First-principles data

| formula | symmetry | theory | result |
|---|---|---|---|
| TaReS₃Se | P3m1 | rVV10 | single-crystal elastic constant C33 65.94 GPa; single-crystal elastic constant C44 10.26 GPa; Poisson's ratio (Hill) 0.324 |
| Ti₄CuGa | I422 | PBEsol | single-crystal elastic constant C33 174.7 GPa; single-crystal elastic constant C44 40.48 GPa; directionally averaged bare plasma frequency 2.612 eV; in-plane Drude plasma frequency 2.062 eV; c-axis Drude plasma frequency 3.460 eV; direction-averaged ρλ 14.80 10⁻¹⁶ Ω m² |
| W₂GeC | P6₃/mmc | HSE06 | single-crystal elastic constant C33 366.6 GPa; single-crystal elastic constant C44 123.4 GPa; Poisson's ratio (Hill) 0.345; speed of sound (longitudinal, polycrystalline) 5.189 km/s; v_t (polycrystal) 2.527 km/s; Debye temperature (elastic) 357.9 K |
| RbNaTe | P4/nmm | PBEsol | single-crystal elastic constant C33 26.17 GPa; single-crystal elastic constant C44 8.18 GPa; Poisson's ratio (Hill) 0.278; speed of sound (longitudinal, polycrystalline) 2.858 km/s; v_t (polycrystal) 1.586 km/s; Debye temperature (elastic) 158.8 K |
| Sb₃O₄Br | P4/mmm | PBEsol+D3 | single-crystal elastic constant C33 99.21 GPa; single-crystal elastic constant C44 38.91 GPa; Poisson's ratio (Hill) 0.273; speed of sound (longitudinal, polycrystalline) 4.696 km/s; v_t (polycrystal) 2.624 km/s; Debye temperature (elastic) 344.4 K |
| In₂SbS | P4/mmm | HISS | single-crystal elastic constant C33 124.0 GPa; single-crystal elastic constant C44 29.47 GPa; Poisson's ratio (Hill) 0.278; speed of sound (longitudinal, polycrystalline) 4.176 km/s; v_t (polycrystal) 2.317 km/s; Debye temperature (elastic) 263.3 K |
| InNiSn | P4₂/mmc | PBEsol | single-crystal elastic constant C33 147.0 GPa; single-crystal elastic constant C44 29.68 GPa; Poisson's ratio (Hill) 0.311; speed of sound (longitudinal, polycrystalline) 4.038 km/s; v_t (polycrystal) 2.116 km/s; Debye temperature (elastic) 261.7 K |
| YZnP | P6̄m2 | PBEsol | single-crystal elastic constant C33 134.5 GPa; single-crystal elastic constant C44 77.99 GPa; directionally averaged bare plasma frequency 2.051 eV; in-plane Drude plasma frequency 2.054 eV; c-axis Drude plasma frequency 2.046 eV; direction-averaged ρλ 65.26 10⁻¹⁶ Ω m² |